Calculated properties

Pd4In3Ge [Im-3m] | r2SCAN meta-GGA | G 27 GPa | Young's modulus of elasticity 75 GPa
CuMgMnPtSe4 [P-1] | r2SCAN+rVV10 | volume 19.7 Å³/atom
Mn4BiAs2 [P63/mmc] | r2SCAN meta-GGA | magnetic polarization (J = μ_0M) from r2SCAN 0.00 T
Cu3ScO3 [P2/c] | PET-MAD, harmonic, on a structure that the potential relaxed and DFT didn't | frequency of the softest zone-centre optic mode with a machine-learning interatomic potential (negative when imaginary) 14 cm⁻¹ | ML-potential frequency of the top Gamma-point phonon excluding the LO shift 734 cm⁻¹ | lowest cell-doubling zone-boundary phonon frequency (MLIP, imaginary modes shown as negative) 7 cm⁻¹ | largest imaginary phonon frequency from a machine-learning potential (given as negative, 0 if none) 0 cm⁻¹ | maximum phonon frequency (machine-learning potential) 734 cm⁻¹ | average vibrational frequency calculated with a machine-learned force field 293 cm⁻¹
CuFeRh2O5 [P-6m2] | r2SCAN+U (remark: the magnetic order is undecided) | total magnetic moment per atom 0.19 μB per atom
CrO3 [Ama2] | r2SCAN+rVV10 | total magnetic moment per atom 0.00 μB per atom
Y2NiSnSe6 [Pbcn] | r2SCAN+rVV10 | largest atomic magnetic moment 1.36 Bohr magnetons | magnetization 0.00 T | magnetic energy difference ΔE = E_other − EFM (lowest-energy other order) -15 meV per magnetic atom
RbFeSe2 [C2/c] | r2SCAN meta-GGA | largest atomic magnetic moment 3.51 Bohr magnetons | magnetization 0.00 T | magnetic energy difference ΔE = E_other − EFM (lowest-energy other order) -372 meV per magnetic atom
YMgCuAs2 [P3m1] | r2SCAN+rVV10 | ΔEf -0.98 eV atom⁻¹
FePaO4 [I41/amd] | r2SCAN meta-GGA | calculated electronic band gap 1.93 eV
Cd2BeTe3 [P31] | r2SCAN+rVV10 | total magnetic moment per atom 0.00 μB per atom
Ti5Mo3Fe11 [P-6m2] | r2SCAN meta-GGA | largest atomic magnetic moment 2.55 Bohr magnetons | magnetization 0.00 T | magnitude of the spin polarisation of the Fermi-level density of states 0.00 %